DFT results

1. Cu (copper) (Fm-3m): phonons alone in r2SCAN, at 300 K mean free path of electrons at 300 K in r2SCAN, with any correction for spin-orbit coupling 40.1 nm, phonon-limited resistivity at 300 K 1.69 μΩ cm [observed: resistivity = 1.69 μΩ cm (fcc, 298 K)]
2. ScNiAs (F-43m): r²SCAN formation energy -1.1 eV per atom
3. CuAlO2 (copper aluminum oxide) (P63/mmc), temperature: 300: Boltzmann equation in PET-MAD, on a structure that the potential relaxed and DFT didn't share of the lattice thermal conductivity that is tunnelling between modes at 300 K by the Boltzmann equation in a learned potential 0.49 %, share of the heat-carrying phonons' scattering that is by four-phonon collisions at 300 K by the Boltzmann equation in a learned potential 6.9 %, free path beyond which half of the heat is carried at 300 K by the Boltzmann equation in a learned potential 79.1 nm, lattice thermal conductivity along a at 300 K by the Boltzmann equation in a learned potential 52.51 W/(m K), lattice thermal conductivity along b at 300 K by the Boltzmann equation in a learned potential 52.51 W/(m K), lattice thermal conductivity along c at 300 K by the Boltzmann equation in a learned potential 66.19 W/(m K) [observed: CuAlO2 (delafossite, R-3m): thermal conductivity = 3.5 W/(m K) (298 K, bulk material), thermal conductivity = 3.5 W/(m K) (298 K)]
4. Cu13Mg3Co4Pt3Rh3O26 (R3): r2SCAN+U calculated least direct gap 1.12 eV, calculated band gap with spin-orbit coupling 0.99 eV
5. YGaSi (Cmcm): r²SCAN volume 20 Å³ per atom
6. KLiBa2Ir2O9 (P63/mmc): r²SCAN (remark: the magnetic order is undecided) largest atomic moment 0.93 μB, magnetisation 0.00 T
7. MnNiSn (Cmcm): r²SCAN net magnetic moment 0.0 μB per atom
8. Cu3TaTe2Se2 (F-43m), temperature: 900, doping: 19: r2SCAN's bands with HSE06's correction to the gap (with spin-orbit coupling) calculated band gap with spin-orbit coupling, negative for an overlap 2.02 eV
9. Cs3RbHf2O6 (Ama2): r²SCAN shear modulus 21 GPa, Young's modulus 55 GPa
10. WReO4 (P21212): r2SCAN+U net magnetic moment 0.0 μB per atom
11. YCr(BO3)2 (R-3): HSE06 with independent particles Abbe number on HSE06's bands 47.7, electronic permittivity by independent particles on HSE06's bands 3.30, absorption coefficient at 193 nm on HSE06's bands 9.30 per μm
12. BeV4Se8 (F-43m): r²SCAN net magnetic moment 0.5 μB per atom